First-principles data

crystal & symmetry & method & electronic density of states near the Fermi level (within about 0.2 eV) [states/eV per atom] \\
\hline
Ni-Sn compound Ni3Sn & P63/mmc & OFR2 & 0.621 \\